Computed values

Task: estimate the r2SCAN result for the H–Na complex (H(i)–Na(Sn)) in alpha-SnO (space group P4/nmm) (charge 0) (remark: such values missed their lab check, which had only other elements).
Answer: initial-state shift in Sn 3d core-electron binding energy (ΔCEBE) from its perfect-crystal value, for a single atom 2.9 Å from the defect center -0.02 eV, initial-state shift in Sn 3d core-electron binding energy (ΔCEBE) from its perfect-crystal value, for a single atom 3.2 Å from the defect center 0.09 eV, initial-state shift in Sn 3d core-electron binding energy (ΔCEBE) from its perfect-crystal value, for a single atom 3.3 Å from the defect center -0.09 eV, initial-state shift in Sn 3d core-electron binding energy (ΔCEBE) from its perfect-crystal value, for a single atom 3.4 Å from the defect center -0.15 eV, initial-state shift in Sn 3d core-electron binding energy (ΔCEBE) from its perfect-crystal value, for a single atom 3.7 Å from the defect center 0.13 eV and initial-state shift in Sn 3d core-electron binding energy (ΔCEBE) from its perfect-crystal value, for a single atom 3.9 Å from the defect center -0.21 eV